Calculated properties

Compound	Symmetry	Case	Functional	Remark	Result
α-Ga2O3:Zr (R-3c) with 1.56% of Ga replaced by Zr (6.5 × 10^20 cm^-3)	-	neutral dopants on a regular lattice, r2SCAN cell of the dopant-free crystal, SOC off	r2SCAN	not checked against measurements	VBM shift upon doping, with host-core alignment -0.029 eV; remaining spectral weight at the top of the valence band 97 %; projection of the VBM state onto Zr 0.0 %; CBM shift upon doping, with host-core alignment 0.030 eV; fraction of spectral weight preserved at the conduction band edge 98 %; zirconium character of the conduction band edge 0.2 %
elementary step Ni(CH2CHCH2)* + H* → Ni* + CH3CHCH2* on Ni2Al3(10-11) with Al termination	-	-	rev-vdW-DF2	this method missed its lab check; the surface itself rearranges; the saddle is only one stage's, and another may be higher; DFT didn't follow the whole path	activation energy relative to the separately adsorbed reactants 1.30 eV
diamond cubic Si	-	Se–Cl defect pair (Se_Si–Cl_i), spin-1/2 center with charge 0, near-Cs symmetry	HSE06	probably depends on the cell's size; sensitive to the k-mesh	total chlorine spin population 0.02 electrons; total selenium spin population 0.04 electrons; total silicon spin population 0.95 electrons
In-Ga-O in the amorphous phase (In:Ga at. ratio 1:2)	-	Ga atom (bonded to 4 O; 3.30 Å from the defect) at an O vacancy holding one H (charge +1; as H on metal; the missing O was bonded to 1 In and 2 Ga; nearest metals Ga at 1.9 Å, In at 2.3 Å, Ga at 2.5 Å, Ga at 2.8 Å and Ga at 3.5 Å)	HSE06 on r²SCAN geometries	such values missed their lab check; a learned potential made the glass	⁷¹Ga QCC (C_Q) 28.4 MHz
hexagonal La2O3	P-3m1, no. 164	Sr substituting for La (SrLa), overall spin moment 1 μB when the defect charge is 0, 0 μB when it is -1	HSE06 + one-dimensional multiphonon theory	the same atoms are lower as another defect; the host also self-traps holes; from an extrapolated curve; other routes probably dominate; such values missed their lab check badly, and real capture can be far faster	hole capture cross-section σ_p at 300 K via direct multiphonon emission, defect charge q = -1 before capture 1e-15 cm²; hole capture cross-section σ_p at 150 K via direct multiphonon emission, defect charge q = -1 before capture 7.7e-16 cm²; hole capture cross-section σ_p at 450 K via direct multiphonon emission, defect charge q = -1 before capture 1.1e-15 cm²; direct multiphonon hole capture coefficient at 300 K for the defect in charge state -1 7.9e-09 cm³/s; apparent activation energy E_σ for hole capture at charge -1, from the cross-section near 300 K 0.01 eV
glassy Ta2O5	-	reaction Ta-O + HCl → Ta-Cl + H-O of one molecule with one Ta-O bond, one bond chosen as representative, 1.87 Å long, coordination 6 O at the attacked Ta and 2 Ta at the leaving O, angle at that O 135°	rev-vdW-DF2 on r²SCAN+rVV10 geometries	the same calculation in r2SCAN+rVV10 missed its lab check on reaction energies; a learned potential made the glass; other bonds change too; the search is unsure in glasses with a metal; the molecule splits at another bond first; the attacked bond doesn't fully break	reaction energy ΔE referenced to the isolated molecule and the bare glass, negative if favorable 1.16 eV
zinc-blende GaAs	F-43m	interstitial Ru, net spin 1 μB at charge +1 and 2 μB at charge 0	HISS	such values missed their lab check	emission FWHM at 0 K for electron capture in charge state +1 0.13 eV; emission bandwidth at 0 K for hole capture by a center of charge 0 0.13 eV
a free-standing (001) film of 6 cation layers cut from monoclinic (P21/c) ZrO2	-	with 3 H2O taken up on each face per 27 Å² cell	one-shot HSE06 on r²SCAN+rVV10 orbitals and geometries	not checked against measurements	E_form from bulk monoclinic P21/c and free molecular H2O at 0 K -50.6 meV per cation
reaction Si(CH3)(NH2)2-NHSiH3 + HO2⁻ (aq, Si-N cleavage, anion O-O bond kept, SiCN cluster model)	-	3 additional explicit water molecules, 1 M etchant, associative mechanism	PBE0-D3(BJ)/SMD//B3LYP-D4	this method missed its lab check; ωB97M-V's Si-N barriers are far below those from measured etch rates	Gibbs free energy barrier at 25 °C (largest rise from the reactants or any preceding minimum) 66.2 kJ/mol; per-bond log10 TST rate (rate in s⁻¹) for 1 M etchant at T = 25 °C 1.2
bare m-HfO2(-111) with adsorbed CF	-	intact molecule, surface coverage 0.76 nm^-2	HSE06-D3//r²SCAN+rVV10	not checked against measurements; at best metastable, as a reacted form is lower in r2SCAN+rVV10; a bond of the surface opens	ΔE_ads (negative means binding) -2.67 eV
gaseous Al(NH2)	-	name: amidoaluminium	binary-encounter-Bethe (BEB) theory on G0W0 levels//ωB97X-D3(BJ)	this method missed its lab check	peak total electron-impact ionisation cross-section 6.68 Å²
adsorbate-free Rh(111)	-	band of the rock of CH3 bonded to Al (mixed with the Al-C stretch of CH3 bonded to Al; 2 modes per cell) at the reacting site after the step AlMe3 → AlMe2* + Me*, cell covering 1.0 square nanometres	r²SCAN+rVV10	such values missed their lab check in r2SCAN+rVV10; the product may have lower forms	lowest harmonic normal-mode frequency within the band 627 cm^-1; highest harmonic frequency in the band 654 cm^-1